DFT results

We ran PBEsol + Kubo-Greenwood on Al randomly substituted for Zr in AlZr₃ in Pm3̄m (5.8 defects per 100 lattice sites, i.e. 8% of the Zr sublattice, static lattice, directionally averaged) and found that its residual resistivity ρ_0 is 116 μΩ cm and its ratio of residual resistivity ρ_0 to defect content is 20 μΩ cm per % of sites.
We ran PBEsol + Kubo-Greenwood on Ru randomly substituted for Al in Al₃Ru₂ in I4/mmm (defects on 3.0 out of 100 sites in the crystal or 5% of aluminum positions, ferromagnetic start, no atomic motion, orientational average, majority and minority spins conducting in parallel) (remark: over 15% unsure, as the sampled cells differ; spin mixing could raise it; relaxed without spin) and found that its residual resistivity ρ_0 is 117 μΩ cm and its ratio of residual resistivity ρ_0 to defect content is 39 μΩ cm per % of sites.
When Pt randomly substituted for Ni in nickel monoaluminide (NiAl) in Pm3̄m (25.0 defects per 100 lattice sites, i.e. 50% of the Ni sublattice, static lattice, directionally averaged) is calculated with r2SCAN + Kubo-Greenwood on PBEsol geometries (remark: spin-orbit coupling, which is left out, would probably raise it), the residual resistivity ρ_0 is 12.1 μΩ cm and the ratio of residual resistivity ρ_0 to defect content is 0.48 μΩ cm per % of sites.
We ran r2SCAN + Kubo-Greenwood on PBEsol geometries on randomly located silicon vacancy defects (V_Si) in dicobalt silicide (Co₂Si) in Pnma (defects on 3.1 out of 100 sites in the crystal or 9% of silicon positions, ferromagnetic start, no atomic motion, orientational average, majority and minority spins conducting in parallel) (remark: may be somewhat high, as the method gives the perfect crystal a resistivity too; spin mixing could raise it; unreliable and perhaps mostly an artifact, as the method gives even the perfect crystal a sizable resistivity; the host has few or slow carriers, so it may be off severalfold; any ferromagnetism of this host is weak, and may not be real; this functional tends to overestimate metals' moments) and found that its residual resistivity ρ_0 is 78.1 μΩ cm and its ratio of residual resistivity ρ_0 to defect content is 25 μΩ cm per % of sites.
We ran PBEsol + Kubo-Greenwood on a-Ru₃₆Al₅₄C₁₀ (quenched from the melt, no thermal motion) (remark: the same calculation in r2SCAN missed its lab check on glasses; the true value may be far higher, owing to localization; some light atoms bonded to each other; not fully relaxed; a learned potential made the glass) and found that its residual resistivity ρ_0 is 376 μΩ cm.
We ran r2SCAN + Kubo-Greenwood on PBEsol geometries on Mo randomly substituted for Ni in nickel monosilicide (NiSi) in Pnma (6.2 defects per 100 lattice sites, i.e. 12% of the Ni sublattice, static lattice, directionally averaged) (remark: a cell changed shape, which a film might not allow) and found that its residual resistivity ρ_0 is 160 μΩ cm and its ratio of residual resistivity ρ_0 to defect content is 26 μΩ cm per % of sites.
We ran LDA + Kubo-Greenwood on PBEsol geometries on randomly placed B atoms on N sites in TiN in Fm-3m (2.9 per 100 lattice sites, or 6% of the N sites, atoms at rest, averaged over directions) and found that its residual resistivity ρ_0 is 5.6 μΩ cm and its ratio of residual resistivity ρ_0 to defect content is 1.9 μΩ cm per % of sites.
We ran r2SCAN + Kubo-Greenwood on PBEsol geometries on Mo randomly substituted for Sc in scandium trialuminide (Al₃Sc) in Pm3̄m (12.0 defects per 100 lattice sites, i.e. 48% of the Sc sublattice, static lattice, directionally averaged) and found that its residual resistivity ρ_0 is 120 μΩ cm and its ratio of residual resistivity ρ_0 to defect content is 10 μΩ cm per % of sites.